First-principles data

rubidium protactinium uranium selenide Rb₂PaUSe₆ in Fm-3m, cubic by r2SCAN+rVV10 → magnetic moment 0.00 μ_B/atom
Ba₆In₂OF in Fm-3m, cubic by r2SCAN+rVV10 → d_NN(Ba–O) 2.68 Å, d_NN(Ba–F) 2.82 Å, d_NN(Ba–In) 3.89 Å
barium nickel germanide BaNiGe in Pnma, orthorhombic by DFT (r2SCAN) → magnitude of C_Q(Ni) 11.2 MHz, highest pure quadrupole resonance frequency of nickel 5.80 MHz, electric field gradient V_zz at Ge -10.1 ×10²¹ V/m², Ge quadrupolar asymmetry parameter η_Q 0.95, magnitude of C_Q(Ge) 47.7 MHz, highest pure quadrupole resonance frequency of germanium 7.34 MHz
Hf4Rh7Si6 in Im-3m by DFT (r2SCAN) → reflectance dip wavelength 520 nm, dip reflectance 48 %
Na₆CdBr₂Cl₆ in Fm-3m, cubic by r2SCAN+rVV10 → electric field gradient V_zz at Na 0.26 ×10²¹ V/m², Na quadrupolar asymmetry parameter η_Q 0.80, magnitude of C_Q(Na) 0.645 MHz, highest pure quadrupole resonance frequency of sodium 0.355 MHz, electric field gradient V_zz at Cd 0.00 ×10²¹ V/m², electric field gradient V_zz at Br 0.00 ×10²¹ V/m²
strontium yttrium telluride Sr₂Y₃Te₆ in C2/m, monoclinic by r2SCAN+rVV10 → unscreened free-carrier plasma energy ħω_p 2.54 eV, lowest principal unscreened plasma frequency 2.22 eV, energy of the lowest plasmon mode 1.00 eV, threshold photon energy ħω_ib for interband absorption 2.46 eV, photon-energy span of the clear window above the plasmon 1.46 eV, fraction of incident sunlight absorbed by an opaque specimen 74 %
intermetallic WFe₄Pt in F-43m, cubic by DFT (r2SCAN) → reflectivity at 450 nm 55 %, reflectivity at 550 nm 58 %, reflectivity at 633 nm 59 %, reflectivity at 650 nm 59 %
C₁₄H₁₄Zr in Cc, monoclinic by r2SCAN+rVV10 shifted to the HSE06 gap → direct optical absorption onset E_onset at 1 μm⁻¹ 4.38 eV, calculated onset–gap separation (E_onset − E_gap) 0.07 eV, direct optical absorption onset E_onset at 10 μm⁻¹ 4.58 eV, coefficient of direct absorption for 589 nm light 0.00 per μm, ideal solar cell efficiency for a 0.5 μm thick absorber with direct absorption only 0.0 %
Sr₂FeSbO₆ in Fm-3m, cubic by hybrid DFT (HSE06) → calculated minimum direct band gap 3.46 eV, calculated E_g (with SOC) 3.45 eV
KPb2CeBr8 in P2/m by hybrid DFT (HSE06) → calculated minimum direct band gap 3.92 eV
intermetallic La₃Pd₂Ga₉ in Immm, orthorhombic by DFT (r2SCAN) → absorptive part of the interband relative permittivity at 3 eV 15, absorptive part of the interband relative permittivity at 5 eV 9.0
chromium cobalt zinc carbide CrCo₂ZnC in P4/mmm, tetragonal by DFT (r2SCAN) → log-log slope of magnetic moment versus volume 1.99, K 172 GPa